Simulation summary

| Formula | Space group | Case | Method | Ionization energy [eV] |
|---|---|---|---|---|
| cesium chloride CsCl$_2$ | I4/mmm, #139 | (100) surface plane, 9.4 Å slab | DFT-LDA | 5.75 |